First-principles data

H in place of one Si atom 4.5 Å below the Si-terminated CoSi2(111) surface, H sits at the side of the vacancy, whose formation is included by r2SCAN+rVV10 on rescaled rev-vdW-DF2 geometries (remark: the same calculation in rev-vdW-DF2 missed its lab check on pure metals; the thin clean slab is slightly more stable with its upper planes slid) → substitution energy (H taken from gaseous ½ H2, Si returned to solid Si) 2.28 eV, impurity segregation energy, E(this site) − E(same site type 6.1 Å deep) -0.05 eV
amorphous mixed oxide of indium, gallium and zinc in the atomic proportions 1:3:2, In atom (neighbours O at 2.02, 2.08 and 2.11 Å; H at 1.82 Å; nearest metal Ga at 2.96 Å; 1.82 Å from the defect) at an O vacancy holding one H (charge +1; as H on metal; the missing O was bonded to 2 In, 1 Ga and 1 Zn; nearest metals In at 2.1 Å, In at 2.2 Å, Ga at 2.2 Å, Zn at 2.6 Å and Zn at 3.6 Å) by HSE06 on r2SCAN geometries (remark: such values missed their lab check, which had only other elements; a learned potential made the glass; the sign means little, as η is near 1) → quadrupole coupling constant C_Q of ¹¹⁵In 245 MHz, asymmetry parameter η of the electric field gradient tensor 0.97